Computed values

LAK on r2SCAN geometries predicts that an H atom (of a hydroxyl; nearest O at 1.023 and 1.45 Å; its O has Ga at 1.88 Å (which has 4 O), Zn at 2.15 Å (5 O), In at 2.32 Å (6 O)) at interstitial H (charge +1; as a hydroxyl; nearest metals In at 2.5 Å, Ga at 2.6 Å, Zn at 2.6 Å, In at 2.6 Å and In at 2.7 Å) in amorphous mixed oxide of indium, gallium and zinc in the atomic proportions 3:1:1 (remark: such values missed their lab check, which had only other elements; a learned potential made the glass) has a ²H C_Q of 0.135 MHz and an electric-field-gradient (EFG) asymmetry η of 0.05. HSE06 on r2SCAN geometries gives an H atom (of a hydroxyl; nearest O at 0.967 and 2.35 Å; its O has In at 2.18 Å (which has 6 O), In at 2.19 Å (6 O)) at an O vacancy holding two H (charge +2; as one H on metal and a hydroxyl; the missing O was bonded to 1 Ga and 2 Zn; nearest metals Ga at 1.9 Å, Zn at 2.0 Å, Zn at 2.5 Å, Ga at 3.3 Å and Zn at 3.4 Å) in amorphous mixed oxide of indium, gallium and zinc in the atomic proportions 1:1:2 (remark: such values missed their lab check, which had only other elements; a learned potential made the glass) a ²H C_Q of 0.301 MHz and an electric-field-gradient (EFG) asymmetry η of 0.03. LAK on r2SCAN geometries predicts that an H atom (of a hydroxyl; nearest O at 1.000 and 1.65 Å; its O has Ga at 1.88 Å (which has 4 O), In at 2.21 Å (6 O)) at interstitial H (charge +1; as a hydroxyl; nearest metals Ga at 2.3 Å, In at 2.6 Å, Ga at 2.8 Å, Ga at 2.8 Å and Ga at 2.9 Å) in amorphous mixed oxide of indium, gallium and zinc in the atomic proportions 1:2:1 (remark: such values missed their lab check, which had only other elements; a learned potential made the glass) has a ²H C_Q of 0.193 MHz and an electric-field-gradient (EFG) asymmetry η of 0.10. HSE06 on r2SCAN geometries gives an H atom (neighbours Ga at 1.71 Å (which has 3 O), Zn at 1.83 Å (3 O), Zn at 2.23 Å (4 O); nearest O at 2.40 and 2.59 Å) at an O vacancy holding one H (charge -1; as H on metal; the missing O was bonded to 2 Ga and 1 Zn; nearest metals Ga at 1.4 Å, Ga at 1.6 Å, Zn at 1.7 Å, Zn at 3.2 Å and Zn at 3.3 Å) in non-crystalline Ga-Zn oxide of metal composition Ga:Zn = 1:5 (remark: such values missed their lab check, which had only other elements; a learned potential made the glass; it may ionize in a larger cell; metals trap two of the electrons, and in HSE06 such forms are almost never as stable as charge +1) a ²H C_Q of 0.034 MHz and an electric-field-gradient (EFG) asymmetry η of 0.61. r²SCAN gives an H atom (neighbours Ga at 1.52 Å (which has 3 O); nearest O at 2.22 and 2.63 Å) at an O vacancy holding one H (charge -1; as H on metal; the missing O was bonded to 2 In and 2 Ga; nearest metals In at 1.8 Å, Ga at 2.0 Å, In at 2.1 Å, Ga at 2.5 Å and Ga at 3.7 Å) in amorphous In-Ga oxide (In:Ga = 1:2) (remark: such values missed their lab check, which had only other elements; a learned potential made the glass; metals trap two of the electrons, and in HSE06 such forms are almost never as stable as charge +1) a ²H C_Q of 0.090 MHz and an electric-field-gradient (EFG) asymmetry η of 0.04. HSE06 on r2SCAN geometries predicts that an H atom (neighbours Zn at 1.74 Å (which has 3 O), In at 2.00 Å (4 O); nearest O at 2.73 and 2.74 Å) at an O vacancy holding one H (charge +1; as H on metal; the missing O was bonded to 3 In and 1 Zn; nearest metals Zn at 2.0 Å, In at 2.3 Å, In at 2.4 Å, In at 2.8 Å and In at 2.8 Å) in amorphous In-Ga-Zn oxide (In:Ga:Zn = 5:1:6) (remark: such values missed their lab check, which had only other elements; a learned potential made the glass) has a ²H C_Q of 0.033 MHz and an electric-field-gradient (EFG) asymmetry η of 0.83. HSE06 on r2SCAN geometries predicts that an H atom (neighbours Zn at 1.67 Å (which has 3 O), Zn at 1.69 Å (3 O); nearest O at 2.57 and 2.61 Å) at an O vacancy holding one H (charge +1; as H on metal; the missing O was bonded to 4 Zn; nearest metals Zn at 1.9 Å, Zn at 2.0 Å, Zn at 2.2 Å, Zn at 2.3 Å and Zn at 2.7 Å) in non-crystalline In-Zn oxide of metal composition In:Zn = 1:5 (remark: such values missed their lab check, which had only other elements; a learned potential made the glass) has a ²H C_Q of 0.058 MHz and an electric-field-gradient (EFG) asymmetry η of 0.59. HSE06 on r2SCAN geometries gives an H atom (neighbours Zn at 1.67 Å (which has 3 O), In at 1.96 Å (5 O); nearest O at 2.42 and 2.65 Å) at an O vacancy holding one H (charge -1; as H on metal; the missing O was bonded to 1 In and 2 Zn; nearest metals Zn at 1.8 Å, In at 1.9 Å, Zn at 1.9 Å, In at 3.1 Å and Ga at 3.5 Å) in amorphous mixed oxide of indium, gallium and zinc in the atomic proportions 3:1:2 (remark: such values missed their lab check, which had only other elements; a learned potential made the glass; it may ionize in a larger cell; metals trap two of the electrons, and in HSE06 such forms are almost never as stable as charge +1; the sign means little, as η is near 1) a ²H C_Q of 0.041 MHz and an electric-field-gradient (EFG) asymmetry η of 0.85. r²SCAN gives an H atom (neighbours In at 1.78 Å (which has 4 O); nearest O at 2.85 and 2.88 Å) at an O vacancy holding one H (charge -1; as H on metal; the missing O was bonded to 2 In and 2 Ga; nearest metals Ga at 2.3 Å, In at 2.3 Å, Ga at 2.5 Å, In at 2.7 Å and Ga at 2.8 Å) in non-crystalline In-Ga oxide of metal composition In:Ga = 1:1 (remark: such values missed their lab check, which had only other elements; a learned potential made the glass; it may ionize in a larger cell; metals trap two of the electrons, and in HSE06 such forms are almost never as stable as charge +1) a ²H C_Q of 0.054 MHz and an electric-field-gradient (EFG) asymmetry η of 0.06. HSE06 on r2SCAN geometries predicts that an H atom (neighbours In at 1.94 Å (which has 5 O), In at 2.21 Å (5 O); nearest O at 2.78 and 2.91 Å) at an O vacancy holding one H (charge +1; as H on metal; the missing O was bonded to 4 In; nearest metals In at 2.2 Å, In at 2.4 Å, In at 2.6 Å, In at 2.7 Å and Ga at 2.9 Å) in non-crystalline In-Ga oxide of metal composition In:Ga = 3:1 (remark: such values missed their lab check, which had only other elements; a learned potential made the glass) has a ²H C_Q of 0.038 MHz and an electric-field-gradient (EFG) asymmetry η of 0.32. HSE06 on r2SCAN geometries predicts that an H atom (neighbours Zn at 1.66 Å (which has 3 O), Zn at 1.69 Å (2 O); nearest O at 2.63 and 2.93 Å) at an O vacancy holding one H (charge -1; as H on metal; the missing O was bonded to 1 Ga and 2 Zn; nearest metals Zn at 1.4 Å, Ga at 1.6 Å, Zn at 2.3 Å, Zn at 3.2 Å and Zn at 3.3 Å) in non-crystalline Ga-Zn oxide of metal composition Ga:Zn = 1:2 (remark: such values missed their lab check, which had only other elements; a learned potential made the glass; metals trap two of the electrons, and in HSE06 such forms are almost never as stable as charge +1) has a ²H C_Q of 0.065 MHz and an electric-field-gradient (EFG) asymmetry η of 0.42. r²SCAN predicts that an H atom (neighbours Ga at 1.59 Å (which has 4 O); nearest O at 2.54 and 2.71 Å) at interstitial H (charge -1; as H on metal; nearest metals Ga at 1.6 Å, Zn at 2.5 Å, Zn at 3.0 Å, Zn at 3.1 Å and Zn at 3.2 Å) in amorphous Ga-Zn oxide (Ga:Zn = 2:1) (remark: such values missed their lab check, which had only other elements; a learned potential made the glass; usually not the lowest form at this charge) has a ²H C_Q of 0.067 MHz and an electric-field-gradient (EFG) asymmetry η of 0.08. HSE06 on r2SCAN geometries predicts that an H atom (neighbours Ga at 1.64 Å (which has 3 O), Zn at 1.89 Å (4 O); nearest O at 2.64 and 2.66 Å) at an O vacancy holding one H (charge +1; as H on metal; the missing O was bonded to 1 Ga and 3 Zn; nearest metals Ga at 1.8 Å, Zn at 2.1 Å, Zn at 2.4 Å, Zn at 2.5 Å and In at 3.2 Å) in amorphous mixed oxide of indium, gallium and zinc in the atomic proportions 3:2:1 (remark: such values missed their lab check, which had only other elements; a learned potential made the glass) has a ²H C_Q of 0.068 MHz and an electric-field-gradient (EFG) asymmetry η of 0.28. HSE06 on r2SCAN geometries predicts that an H atom (neighbours In at 1.85 Å (which has 4 O), In at 2.03 Å (5 O); nearest O at 2.43 and 2.44 Å) at an O vacancy holding one H (charge -1; as H on metal; the missing O was bonded to 4 In; nearest metals In at 1.8 Å, In at 1.9 Å, In at 2.1 Å, In at 2.8 Å and Ga at 3.7 Å) in amorphous mixed oxide of indium, gallium and zinc in the atomic proportions 5:1:3 (remark: such values missed their lab check, which had only other elements; a learned potential made the glass; it may ionize in a larger cell; metals trap two of the electrons, and in HSE06 such forms are almost never as stable as charge +1) has a ²H C_Q of 0.046 MHz and an electric-field-gradient (EFG) asymmetry η of 0.49. HSE06 on r2SCAN geometries gives an H atom (of a hydroxyl; nearest O at 0.974 and 2.11 Å; its O has Ga at 2.02 Å (which has 5 O), Zn at 2.04 Å (3 O), In at 2.29 Å (6 O)) at interstitial H (charge -1; as a hydroxyl; nearest metals Zn at 2.3 Å, Ga at 2.3 Å, In at 2.5 Å, Ga at 2.8 Å and Ga at 3.0 Å) in amorphous mixed oxide of indium, gallium and zinc in the atomic proportions 1:4:1 (remark: such values missed their lab check, which had only other elements; a learned potential made the glass; metals trap two of the electrons, and in HSE06 such forms are almost never as stable as charge +1) a ²H C_Q of 0.276 MHz and an electric-field-gradient (EFG) asymmetry η of 0.04. r²SCAN predicts that an H atom (neighbours Zn at 1.64 Å (which has 3 O), Zn at 1.78 Å (5 O); nearest O at 2.54 and 2.69 Å) at interstitial H (charge -1; as H on metal; nearest metals Zn at 1.6 Å, Zn at 1.8 Å, Zn at 2.7 Å, Zn at 3.0 Å and Ga at 3.1 Å) in amorphous mixed oxide of indium, gallium and zinc in the atomic proportions 1:1:4 (remark: such values missed their lab check, which had only other elements; a learned potential made the glass; usually not the lowest form at this charge) has a ²H C_Q of 0.051 MHz and an electric-field-gradient (EFG) asymmetry η of 0.62. LAK on r2SCAN geometries gives an H atom (of a hydroxyl; nearest O at 1.021 and 1.56 Å; its O has Ga at 1.95 Å (which has 4 O), Zn at 2.05 Å (4 O), Zn at 2.11 Å (4 O)) at an O vacancy holding two H (charge +2; as one H on metal and a hydroxyl; the missing O was bonded to 2 In and 2 Zn; nearest metals In at 2.1 Å, In at 2.1 Å, Zn at 2.2 Å, Zn at 2.5 Å and Ga at 3.4 Å) in amorphous InGaZnO4 (cooled at 3 K/ps) (remark: such values missed their lab check, which had only other elements; a learned potential made the glass) a ²H C_Q of 0.142 MHz and an electric-field-gradient (EFG) asymmetry η of 0.06. r²SCAN predicts that an H atom (neighbours Ga at 1.72 Å (which has 4 O), In at 2.01 Å (4 O); nearest O at 2.48 and 2.56 Å) at an O vacancy with one H 4.4 Å away (charge +1; as H on metal; the missing O was bonded to 1 In and 2 Ga; the metals nearest to the vacant site are Ga at 2.1 Å, Ga at 2.5 Å, In at 2.7 Å, In at 3.1 Å and Ga at 3.2 Å) in non-crystalline In-Ga oxide of metal composition In:Ga = 2:1 (remark: such values missed their lab check, which had only other elements; a learned potential made the glass) has a ²H C_Q of 0.058 MHz and an electric-field-gradient (EFG) asymmetry η of 0.17. r²SCAN gives an H atom (neighbours In at 1.81 Å (which has 4 O), In at 2.16 Å (5 O); nearest O at 2.44 and 2.71 Å) at an O vacancy holding two H (charge 0; as two H on metals; the missing O was bonded to 4 In; nearest metals In at 2.1 Å, In at 2.3 Å, In at 2.4 Å, In at 2.8 Å and Zn at 3.7 Å) in non-crystalline In-Zn oxide of metal composition In:Zn = 2:1 (remark: such values missed their lab check, which had only other elements; a learned potential made the glass) a ²H C_Q of 0.055 MHz and an electric-field-gradient (EFG) asymmetry η of 0.19. HSE06 on r2SCAN geometries predicts that an H atom (neighbours Ga at 1.59 Å (which has 4 O); nearest O at 2.40 and 2.61 Å) at an O vacancy holding one H (charge -1; as H on metal; the missing O was bonded to 3 Ga; nearest metals Ga at 1.4 Å, Ga at 1.5 Å, Ga at 2.6 Å, Ga at 2.8 Å and Ga at 3.4 Å) in non-crystalline Ga2O3 (remark: such values missed their lab check, which had only other elements; a learned potential made the glass; the structure isn't a minimum in HSE06; metals trap two of the electrons) has a ²H C_Q of 0.067 MHz and an electric-field-gradient (EFG) asymmetry η of 0.06. HSE06 on r2SCAN geometries predicts that an H atom (of a hydroxyl; nearest O at 0.974 and 2.00 Å; its O has In at 2.15 Å (which has 5 O), In at 2.17 Å (5 O)) at interstitial H (charge -1; as a hydroxyl; nearest metals In at 2.6 Å, In at 2.7 Å, In at 2.9 Å, In at 3.2 Å and In at 3.2 Å) in non-crystalline In2O3 (remark: such values missed their lab check, which had only other elements; a learned potential made the glass; metals trap two of the electrons, and in HSE06 such forms are almost never as stable as charge +1; includes a lasting rearrangement of the glass) has a ²H C_Q of 0.273 MHz and an electric-field-gradient (EFG) asymmetry η of 0.07. HSE06 on r2SCAN geometries gives an H atom (of a hydroxyl; nearest O at 0.991 and 1.68 Å; its O has Ga at 2.02 Å (which has 5 O), Ga at 2.15 Å (5 O), In at 2.32 Å (6 O)) at interstitial H (charge +1; as a hydroxyl; nearest metals Ga at 2.5 Å, Ga at 2.6 Å, In at 2.8 Å, Ga at 2.8 Å and Ga at 2.8 Å) in amorphous In-Ga oxide (In:Ga = 1:5) (remark: such values missed their lab check, which had only other elements; a learned potential made the glass; includes a lasting rearrangement of the glass) a ²H C_Q of 0.215 MHz and an electric-field-gradient (EFG) asymmetry η of 0.05. HSE06 on r2SCAN geometries predicts that an H atom (of a hydroxyl; nearest O at 0.997 and 1.75 Å; its O has Ga at 1.91 Å (which has 4 O), In at 2.29 Å (6 O), In at 2.52 Å (4 O)) at interstitial H (charge -1; as a hydroxyl; nearest metals Ga at 2.3 Å, Ga at 2.3 Å, Ga at 2.7 Å, In at 2.8 Å and In at 2.9 Å) in amorphous mixed oxide of indium, gallium and zinc in the atomic proportions 2:3:1 (remark: such values missed their lab check, which had only other elements; a learned potential made the glass; metals trap two of the electrons, and in HSE06 such forms are almost never as stable as charge +1) has a ²H C_Q of 0.201 MHz and an electric-field-gradient (EFG) asymmetry η of 0.10. LAK on r2SCAN geometries gives an H atom (neighbours In at 1.82 Å (which has 4 O), Zn at 2.16 Å (4 O); nearest O at 2.61 and 2.64 Å) at interstitial H (charge -1; as H on metal; nearest metals In at 1.8 Å, Zn at 2.2 Å, In at 2.8 Å, In at 3.2 Å and In at 3.2 Å) in amorphous mixed oxide of indium, gallium and zinc in the atomic proportions 10:1:1 (remark: such values missed their lab check, which had only other elements; a learned potential made the glass; usually not the lowest form at this charge; includes a lasting rearrangement of the glass) a ²H C_Q of 0.050 MHz and an electric-field-gradient (EFG) asymmetry η of 0.15.